transition-state theory on r2SCAN+rVV10 (no better than guessing on published processes) run on adsorbate-free W(110) against non-crystalline Si3N4 with 4.3 NH2 and 4.3 NH per square nanometre, initial uptake of bis(cyclopentadienyl)dimethylhafnium after the inhibitor trimethoxy(propyl)silane (100 Pa; a full layer wherever it stays), precursor pressure of 10 Pa (remark: this method missed its lab check on sticking probabilities; first steps on ideal surfaces, not a film's selectivity; one patch of a glass that a learned potential made; the limits are for a further step that takes 1 s or no time; the slab has a lower form; this approach missed its lab check on selectivity) finished: lower limit of log10 of the uptake rate on W(110) over that on Si3N4 (150 °C) = -10.0, upper limit of log10 of the uptake rate on W(110) over that on Si3N4 (150 °C) = -5.4